[HISS] NaAg2Cl3 [I4/mmm], (100) surface, 9.7 Å film: E_vac − E_CBM = 3.08 eV
[HSE06 hybrid DFT] K2BC3N3(010) surface [#43], 10.0 Å film: E_vac − E_CBM = 0.98 eV